{"compound": "GdTa3O6", "space_group": "P6322", "system": "(11-21) slab", "method": "r2SCAN", "remark": "may be polar", "surface energy [J/m2]": 1.94}
{"compound": "Mn2FeN3", "space_group": "I4/mmm", "system": "(112) slab", "method": "r2SCAN", "surface energy [J/m2]": 1.26}
{"compound": "Ge2As3P", "space_group": "Pmm2", "system": "(101) surface", "method": "r2SCAN", "remark": "may be polar", "surface energy [J/m2]": 0.38}
{"compound": "PbBi6O12", "space_group": "P-1", "system": "(001) surface", "method": "r2SCAN", "surface energy [J/m2]": 0.27}
{"compound": "HgZn2Te3", "space_group": "Imm2", "system": "(312) slab", "method": "r2SCAN", "surface energy [J/m2]": 0.25}
{"compound": "Li4Cu2NbVS8", "space_group": "P-4m2", "system": "(110) slab", "method": "r2SCAN", "remark": "may be polar", "surface energy [J/m2]": 0.48}
{"compound": "KBa3Hf2Nb2O12", "space_group": "P4/mmm", "system": "(001) surface", "method": "r2SCAN+rVV10", "surface energy [J/m2]": 1.19}
{"compound": "Y2HfO5", "space_group": "C2/c", "system": "(11-2) slab", "method": "r2SCAN", "surface energy [J/m2]": 0.74}